compound; case; theory; remark; result
adsorbate-free cubic-phase TaN(100) with structural distortion; "surface Ta atom (bonded to 5 N, and to N of the adsorbate; 0.5 Å below the adsorbate-free surface's top heavy atom) beside reacted SiMe3(NHSiMe3) (split into C3H10NSi (on Ta) and C3H9Si (on Ta)), adsorbate coverage of 0.65 per nm²"; r2SCAN on r2SCAN+rVV10 geometries; "the thin slab distorts; the surface is metastable, as it has a lower form; other products may be lower"; "Bader charge on Ta in the ground state 2.13 e; q_Bader(Ta) with the core hole (hole charge included) 1.62 e"
amorphous SiO2 with 4.1 OH groups/nm²; "Ta atom (in Cl3Ta; bonded to 3 Cl, and to 2 O of the surface) of the adsorbed product of the step O-H* + O-TaCl4* → (O)2TaCl3* + HCl (earlier: TaCl5 binds at O-H and loses Cl as HCl), adsorbate coverage of 0.69 per nm²"; r2SCAN on r2SCAN+rVV10 geometries; "one small patch, and a learned potential made the glass; the surface is metastable, as it has a lower form; the product may have lower forms"; "Bader charge on Ta in the ground state 2.70 e; q_Bader(Ta) with the core hole (hole charge included) 2.48 e; adsorbate's uptake of Bader electrons in response to core ionisation (overstates the charge transfer) 0.50"